Computed values

DFT-r2SCAN run on InP (space group F-43m), ordered alloy formed by replacing 1 out of every 8 P atoms with N, electrically neutral F-43m cell of In8P7N, shear loading along [11-2] on (111), fully relaxed apart from the imposed shear finished: distance between the In-P neighbours that the load stretches most (at 35% shear strain) = 2.752 Å